DFT results

Crystal & Symmetry & Method & Highest LO frequency of the IR-active modes [cm-1] \\
\hline
monoclinic NbYCa$_{2}$O$_{6}$ & P2$_{1}$/c, monoclinic & r²SCAN & 726 \\